crystal & case & functional & remark & ¹⁷O quadrupole coupling C_Q (eQV_zz/h) [MHz] & EFG asymmetry parameter η \\
\hline
reduced-density amorphous InGaZnO$_4$ (ρ = 5.53 g cm⁻³) & O atom (bonded to 3 In; 3.49 Å from the defect) at an O vacancy (charge 0; the missing O was bonded to 2 In and 2 Ga; nearest metals Ga at 1.7 Å, In at 1.8 Å, In at 2.4 Å, Ga at 2.5 Å and In at 3.3 Å) & DFT (r2SCAN) & such values missed their lab check; a learned potential made the glass; the sign means little, as η is near 1 & 4.86 & 0.92 \\